formula; system; functional; remark; carbon partial atomic charge (IAO scheme, ground state) [e]
SiO2 on the polar faces of 4H-SiC (model 4); "C atom (bonded to 1 O at 1.40 Å and 3 C at 1.63 to 1.67 Å; bonded to the added O; 0.9 Å into the 4H-SiC from the interface at the Si face (0001) of 4H-SiC) at a C dangling bond (backed by three C, a C on a Si site of the top layer) with added OH (charge 0; 0.2 Å into the amorphous SiO2 from the interface at the Si face (0001) of 4H-SiC) in a stack"; hybrid DFT (HSE06); one small model of the interface; 0.29